## MgB12C2 (space group Imma), temperature: 300
r2SCAN results
κL along c at 300 K (r2SCAN-BTE): 47.44 W/(m·K)
r2SCAN isotope effect P = (κ_pure − κ_nat)/κ_nat on the lattice thermal conductivity at 300 K: 15.7 %

## tetragonal Be₅Se₄S (space group No. 119), temperature: 300
r2SCAN+rVV10 results
κL along c at 300 K (r2SCAN-BTE): 39.62 W/(m·K)
relative increase in κph at T = 300 K with all elements monoisotopic (r²SCAN including dispersion forces): 55.5 %

## orthorhombic MgGa₂GeN₄ (space group No. 36), temperature: 300
r2SCAN+rVV10 results
κL along c at 300 K (r2SCAN-BTE): 99.73 W/(m·K)

## tetragonal CdSiSb₂ (space group No. 122), temperature: 300
r2SCAN results
κL along c at 300 K (r2SCAN-BTE): 5.75 W/(m·K)